First-principles data

When hcp aluminum (P6₃/mmc, No. 194) (sheared by +4.5% between the [1-100] and [11-20] axes) is calculated with r²SCAN (remark: doubtful: the differences between the cells may be largely numerical noise or rounding), the density of states within about 0.2 eV of the Fermi level is 0.384 states/eV per atom and the mean Fermi velocity is 15.11 10⁵ m/s. We ran GGA-PBEsol on TlFeCo₂ (Fm-3m, No. 225) (in the unit cell of Co₂FeAl) (remark: doubtful) and found that its density of states within about 0.2 eV of the Fermi level is 0.426 states/eV per atom, its mean Fermi velocity is 4.452 10⁵ m/s and its spin polarisation near the Fermi level is -11.57 %. When Sn2CdZnO4 (P4/mmm) is calculated with r²SCAN, the density of states within about 0.2 eV of the Fermi level is 0.154 states/eV per atom. When Sn₈HgAu (C222, No. 21) (uniaxial [100] strain of +0.8%) is calculated with vdW-DF2 (remark: doubtful), the density of states within about 0.2 eV of the Fermi level is 0.501 states/eV per atom. When V₂OTeI₂ (P4mm, No. 99) (at 2 gigapascals) is calculated with rev-vdW-DF2, the density of states within about 0.2 eV of the Fermi level is 0.793 states/eV per atom. We ran DFT-LDA on Cd2PH (P-6m2) (at 6 GPa) and found that its density of states within about 0.2 eV of the Fermi level is 0.106 states/eV per atom. When B2 AlNi (Pm-3m) is calculated with GGA-PBE, the density of states within about 0.2 eV of the Fermi level is 0.421 states/eV per atom and the mean Fermi velocity is 7.318 10⁵ m/s. We ran GGA-PBE on Ni2AlAs (Pmn21) (+1.6% biaxial strain in the (001) plane) and found that its density of states within about 0.2 eV of the Fermi level is 0.320 states/eV per atom, its energy relative to the unstrained cell is 4.038 meV/atom and its mean in-plane stress, positive in tension is 2.916 GPa. We ran GGA-PBE on Ti₃Hf₂CN₄ (R3m, No. 160) ((0001)-plane biaxial strain: -3%, cell clamped out of plane) and found that its density of states within about 0.2 eV of the Fermi level is 0.339 states/eV per atom, its energy relative to the unstrained cell is 39.56 meV/atom and its mean in-plane stress, positive in tension is -21.06 GPa. We ran GGA-PBE on KBiO2 (P63/mmc) (remark: doubtful) and found that its density of states within about 0.2 eV of the Fermi level is 0.089 states/eV per atom. We ran GGA-PBEsol on CuPt-ordered Ga2AsSb (R3m) (on the lattice of Al2AsSb) (remark: doubtful) and found that its density of states within about 0.2 eV of the Fermi level is 0.029 states/eV per atom. When a 2D slab of MoNbO₄ (+1.2% in-plane biaxial strain) is calculated with GGA-PBEsol, the density of states within about 0.2 eV of the Fermi level is 0.319 states/eV per atom, the energy relative to the unstrained cell is 6.258 meV/atom and the mean in-plane stress, positive in tension is 3.592 N/m. When BaCd4La (F-43m) (-1.5% uniaxial strain along [001]) is calculated with GGA-PBEsol, the density of states within about 0.2 eV of the Fermi level is 0.681 states/eV per atom, the energy relative to the unstrained cell is 1.358 meV/atom and the uniaxial stress, positive in tension is -0.965 GPa. We ran GFN1-xTB (tight binding) on a 2D slab of WNbS₄ and found that its density of states within about 0.2 eV of the Fermi level is 0.781 states/eV per atom. We ran r²SCAN on ordered Sn₁.₅Si₀.₅C (P3m1, No. 156) (at 3 gigapascals) and found that its density of states within about 0.2 eV of the Fermi level is 0.281 states/eV per atom. When BiNbCl (P3m1, No. 156) is calculated with DFT-LDA, the density of states within about 0.2 eV of the Fermi level is 0.566 states/eV per atom and the mean Fermi velocity is 4.270 10⁵ m/s. We ran vdW-DF-C09 on ordered Mg₀.₅Cd₀.₅Ag (Fm-3m, No. 225) and found that its density of states within about 0.2 eV of the Fermi level is 0.260 states/eV per atom, its mean Fermi velocity is 13.93 10⁵ m/s, its shear modulus (Hill average) is 29.23 GPa, its Young's modulus (Hill average) is 78.75 GPa, its elastic constant C11 is 96.70 GPa and its elastic constant C12 is 80.56 GPa. We ran AM05 on CuZrSi₂ (P4/nmm, No. 129) (under biaxial strain of -2% in the (001) plane) and found that its density of states within about 0.2 eV of the Fermi level is 0.386 states/eV per atom, its energy relative to the unstrained cell is 9.991 meV/atom and its mean in-plane stress, positive in tension is -5.541 GPa. When WVS₂Se₂ (P-6m2, No. 187) is calculated with r²SCAN, the density of states within about 0.2 eV of the Fermi level is 0.263 states/eV per atom, the spin polarisation near the Fermi level is -46.57 % and the largest spin moment on one atom is 0.970 μB. When SnNiCuPd (F-43m, No. 216) is calculated with SCAN, the density of states within about 0.2 eV of the Fermi level is 0.481 states/eV per atom and the mean Fermi velocity is 7.331 10⁵ m/s. When Pd₃Pb₂As (R-3m, No. 166) is calculated with GGA-PBEsol, the density of states within about 0.2 eV of the Fermi level is 0.363 states/eV per atom. We ran GGA-PBEsol on CuZrHf (I4mm, No. 107) and found that its density of states within about 0.2 eV of the Fermi level is 0.536 states/eV per atom and its mean Fermi velocity is 4.077 10⁵ m/s. We ran GGA-PBE on CoIr2NiSi4 (Pm) and found that its density of states within about 0.2 eV of the Fermi level is 0.303 states/eV per atom. We ran rVV10 on niobium disulfide (NbS₂) (P6₃/mmc, No. 194) (at 8 gigapascals) and found that its density of states within about 0.2 eV of the Fermi level is 0.838 states/eV per atom.